Calculated properties

| compound | space group | method | remark | hole mass (harmonic mean over directions) [m_e] |
|---|---|---|---|---|
| tetragonal BaHfPb2O6 | #99 | r²SCAN | doubtful: two programs disagree under PBEsol | 0.753 |